Computed values

[Bi(H$_{3}$SiO$_{4}$)$_{2}$(H$_{2}$O)$_{3}$]⁺(aq) (roughly square pyramidal, singlet, ligand bound by 2 O, protonated at O ×6; ligand, in any protonation state: silicate) was studied in B3LYP-D4/C-PCM with 12 explicit outer waters (remark: a structure keeps a stray imaginary mode), where its mean bond length from Bi to the ligand's O equals 2.141 Å, its mean bond length from Bi to water equals 2.523 Å, its number of hydrogen bonds donated to the outer waters equals 9 and its number of hydrogen bonds accepted from the outer waters equals 5.